Relaxed structures from a DFT study of the reaction Rh(EtCp)(chd)* → Rh(cyclo[C(CHCH3)CHCHCHCH])(chd)* + H* on Rh(111) precovered with 7.6 O per nm²

They can include metastable forms and reference structures, such as a clean host or a free molecule. Learned potentials proposed many of the starting structures, and made any amorphous part.

A slab (O12Rh100), relaxed in rev-vdW-DF2 with the first 50 atoms held:
112
Lattice="13.4753 0 0 -6.7377 11.67 0 0 0 27.5" pbc="T T F"
Rh 0 1.556 6
Rh 2.695 1.556 6
Rh 5.39 1.556 6
Rh 8.085 1.556 6
Rh 10.78 1.556 6
Rh -1.347 3.89 6
Rh 1.348 3.89 6
Rh 4.043 3.89 6
Rh 6.738 3.89 6
Rh 9.433 3.89 6
Rh -2.695 6.224 6
Rh 0 6.224 6
Rh 2.695 6.224 6
Rh 5.39 6.224 6
Rh 8.085 6.224 6
Rh -4.043 8.558 6
Rh -1.347 8.558 6
Rh 1.348 8.558 6
Rh 4.043 8.558 6
Rh 6.738 8.558 6
Rh -5.39 10.892 6
Rh -2.695 10.892 6
Rh 0 10.892 6
Rh 2.695 10.892 6
Rh 5.39 10.892 6
Rh 1.348 0.778 8.2
Rh 4.043 0.778 8.2
Rh 6.738 0.778 8.2
Rh 9.433 0.778 8.2
Rh 12.128 0.778 8.2
Rh 0 3.112 8.2
Rh 2.695 3.112 8.2
Rh 5.39 3.112 8.2
Rh 8.085 3.112 8.2
Rh 10.78 3.112 8.2
Rh -1.347 5.446 8.2
Rh 1.348 5.446 8.2
Rh 4.043 5.446 8.2
Rh 6.738 5.446 8.2
Rh 9.433 5.446 8.2
Rh -2.695 7.78 8.2
Rh 0 7.78 8.2
Rh 2.695 7.78 8.2
Rh 5.39 7.78 8.2
Rh 8.085 7.78 8.2
Rh -4.043 10.114 8.2
Rh -1.347 10.114 8.2
Rh 1.348 10.114 8.2
Rh 4.043 10.114 8.2
Rh 6.738 10.114 8.2
Rh -2.693 9.343 10.341
Rh 2.696 9.348 10.349
Rh 5.4 9.329 10.335
Rh 0.009 0.01 10.382
Rh 2.706 0.012 10.389
Rh 5.389 0.005 10.41
Rh 8.071 0.007 10.38
Rh 1.343 2.346 10.361
Rh 4.033 2.319 10.373
Rh 6.741 2.315 10.367
Rh 9.439 2.347 10.352
Rh 12.119 2.329 10.368
Rh 5.381 4.646 10.389
Rh -2.697 4.682 10.381
Rh -0.002 4.681 10.364
Rh 2.694 4.661 10.39
Rh 8.069 4.666 10.353
Rh -4.048 7.015 10.361
Rh -1.352 7.003 10.396
Rh 1.343 7.021 10.354
Rh 4.034 6.989 10.359
Rh 6.747 6.992 10.357
Rh -0.011 9.334 10.357
Rh -5.379 9.352 10.38
Rh 4.039 11.665 10.351
Rh -1.403 3.875 12.546
Rh 5.385 6.253 12.521
Rh 4.098 8.534 12.52
Rh 6.718 8.52 12.518
Rh 5.396 10.806 12.517
Rh 5.402 1.527 12.615
Rh 10.8 1.523 12.55
Rh 6.714 3.914 12.65
Rh 9.457 3.901 12.639
Rh -2.646 6.179 12.642
Rh 0.015 6.302 12.577
Rh 2.739 6.298 12.579
Rh 8.025 6.256 12.589
Rh 1.397 8.572 12.553
Rh 2.784 10.842 12.637
Rh -5.457 10.859 12.621
Rh -0.1 1.538 12.659
Rh 8.112 1.519 12.671
Rh 2.673 1.553 12.678
Rh 4.064 3.926 12.661
Rh -4.074 8.554 12.664
Rh -1.299 8.568 12.678
Rh -2.703 10.949 12.698
Rh 0.036 10.938 12.67
Rh 1.303 3.953 12.844
O 1.248 0.739 13.845
O 8.101 3.12 13.84
O 9.352 5.504 13.823
O -2.664 7.735 13.837
O 1.415 10.024 13.846
O 9.573 0.767 13.856
O 5.401 3.046 13.857
O -0.216 3.129 13.891
O 2.753 3.12 13.89
O 1.367 5.696 13.87
O -4.111 10.117 13.859
O -1.314 10.165 13.874
